Simulation summary

rhombohedral Pt3NiO8 (space group R-3m) | r2SCAN+rVV10 | mean electron mass: 2.32 m_e
rhombohedral Hg3ZnTe4 (space group R3m), (11-20)-oriented surface, 9.1 Å film | PET-OMAD-S+D3(BJ) (machine-learned potential) | surface energy: 0.39 J/m2